We ran PBEsol on r2SCAN geometries on the model's 2 Mo atoms bonded to nine Mo, one Al and one O in the electrode in a stack of amorphous Al2O3 sandwiched between two Mo(110) electrodes (remark: atoms' shifts narrowly missed their lab check; one small model of the interface; the stack has a lower, rebuilt form) and found that its mean initial-state Mo 3d CLS relative to the average BE in the electrode interior is 0.11 eV, its lower end of the range of initial-state Mo 3d XPS shifts relative to the mean line within the electrode is 0.05 eV and its maximum initial-state ΔE_B(Mo 3d) relative to the mean E_B inside the electrode is 0.18 eV. We ran PBEsol on r2SCAN geometries on the model's 48 Mo atoms bonded to 14 Mo in the electrode in a stack of amorphous SiO2 between Mo(110) electrodes with 1.8 more O per nm² (remark: atoms' shifts narrowly missed their lab check; one small model of the interface; the stack has a lower, rebuilt form) and found that its mean initial-state Mo 3d CLS relative to the average BE in the electrode interior is -0.01 eV, its lower end of the range of initial-state Mo 3d XPS shifts relative to the mean line within the electrode is -0.10 eV and its maximum initial-state ΔE_B(Mo 3d) relative to the mean E_B inside the electrode is 0.06 eV.